First-principles data

compound  space group  case  method  remark  Huang Rhys factor (charge -2, from the geometry of charge -3)  effective phonon energy (charge -2, along the -2/-3 configuration coordinate) [meV]  effective phonon energy (charge -3, along the -2/-3 configuration coordinate) [meV]
monoclinic HfO2  P21/c  Si on Hf's site next to Si on Hf's site, net spin 0 μB at charge -2 and 1 μB at charge -3, in a metastable form at charge -2  HSE06  a lower electronic state was found; one charge is never the lowest (negative U); the pair isn't bound at some charges; one vibration describes it poorly; such values missed their lab check  42  47  27